Calculated properties

r²SCAN predicts that CrPt3Cu2 (space group Cmmm) has a maximum local spin magnetic moment μ_spin within a sphere of 2.90 Bohr magnetons. r²SCAN gives HfZr2FeCu2Al3 (space group Amm2) a maximum local spin magnetic moment μ_spin within a sphere of 1.70 Bohr magnetons.